First-principles data

Task: estimate the r²SCAN+rVV10 with HSE06 band edges result for single-layer WSi2N4 on a CoSi2(110) electrode (remark: this method failed a lab check: a barrier's change between two contacts, against spectra).
Answer: electron barrier 1.77 eV and hole barrier 0.922 eV

Task: estimate the r²SCAN+rVV10 with HSE06 band edges result for an orthorhombic Mo2C(101)/monoclinic V2O5(001) stack (remark: this method failed a lab check: a barrier's change between two metals on one substrate).
Answer: electron barrier 0.296 eV and hole barrier 2.54 eV

Q: What does r²SCAN+rVV10 give for an orthorhombic Al4CO4(010)/tetragonal MgF2(101) junction?
A: The work of separation is 1.48 J/m², the shortest distance across is 1.72 Å and the interface dipole is 0.977 eV.

Q: What does r²SCAN+rVV10 give for a face-centered cubic Pt(100)/tetragonal BiOCl(001) junction, coincidence cell 2?
A: The shortest distance across is 2.47 Å and the interface dipole is 0.958 eV.